Task: estimate the HSE06 result for Se vacancy in MgHgSe2 [P-4m2].
Answer: charge-state transition level (2+/0) referenced to the VBM 1.11 eV and charge-state transition level (2+/0) under the CBM 0.41 eV

Q: What does r²SCAN+rVV10 with HSE06 band edges give for the point defect P_Si in SiSe2 (silicon(IV) selenide) [I4/mcm, No. 140]?
A: The charge-state transition level (+/0) referenced to the VBM is 1.06 eV, the charge-state transition level (+/0) under the CBM is 1.44 eV, the charge-state transition level (0/-) referenced to the VBM is 1.72 eV and the charge-state transition level (0/-) under the CBM is 0.78 eV.

Q: What does HSE06 give for the point defect V_Se in cinnabar-type mercury(II) selenide [P3_221, No. 154] (remark: further charges may be stable)?
A: The charge-state transition level (2+/0) referenced to the VBM is 0.70 eV and the charge-state transition level (2+/0) under the CBM is 0.73 eV.

Task: estimate the r²SCAN+rVV10 with HSE06 band edges result for Hf on Bi's site in BiSbTe3 [P2/m] (remark: further charges may be stable).
Answer: charge-state transition level (+/0) referenced to the VBM 0.63 eV and charge-state transition level (+/0) under the CBM 0.00 eV

Q: What does r²SCAN+rVV10 with HSE06 band edges give for the point defect F_S in Ag2SnSeS2 [Cmc2_1, No. 36]?
A: The charge-state transition level (+/-) referenced to the VBM is 0.82 eV and the charge-state transition level (+/-) under the CBM is 0.22 eV.

Task: estimate the r²SCAN with HSE06 band edges result for the point defect O_N in InAlN2 [I-42d, No. 122].
Answer: charge-state transition level (+/0) referenced to the VBM 2.51 eV and charge-state transition level (+/0) under the CBM 0.03 eV

Q: What does HSE06 give for V on Zn's site in Cu2ZnSiTe2S2 [C2]?
A: The charge-state transition level (+/0) referenced to the VBM is 0.26 eV and the charge-state transition level (+/0) under the CBM is 1.52 eV.

Task: estimate the HSE06 result for the P_Si-Si_i complex in diamond cubic elemental silicon (remark: the host may rearrange around P_Si–Si_i(+3); P_Si–Si_i(+1) has rearranged away from the named sites; at or just beyond a band edge in HSE06).
Answer: charge-state transition level (3+/+) referenced to the VBM -0.07 eV and charge-state transition level (3+/+) under the CBM 1.22 eV